| Formula | Symmetry | System | Functional | Remark | Result |
|---|---|---|---|---|---|
| CoPt2NiGe4 | Pm | - | WC | - | density of states within about 0.2 eV of the Fermi level 0.386 states/eV per atom |
| zinc tin nitride (ZnSnN2) | R3m | - | RPBE+U | - | volume 14 Å³/atom |
| Ba8As4OH2 | I4/mmm | - | HSE03 | - | calculated band gap 1.0 eV |
| Nb2 O6 Pb1 Ta1 | Amm2 | - | SevenNet-l3i5 (machine-learned potential) | - | volume 14 Å³/atom |
| Al1 Ga1 In1 Sb3 | Cm | input geometry with Cm symmetry, configuration 2 | MACE-MPA-0+D3(BJ) (machine-learned potential) | - | energy relative to the Cm (form 1) structure -6.28 meV/atom |
| Al3Se2S | - | sheet | LDA | doubtful | electron effective mass 0.47 m_e |
| ordered Mg0.5Zn0.5F2 | I41/amd | - | HSE06@PBE | - | calculated band gap 6.6 eV |
| Ta2NbN3 | Imm2 | +2.4% biaxial strain in the (001) plane | PBEsol | - | density of states within about 0.4 eV of the Fermi level 0.134 states/eV per atom; energy relative to the unstrained cell 24.20 meV/atom; mean in-plane stress, positive in tension 14.00 GPa |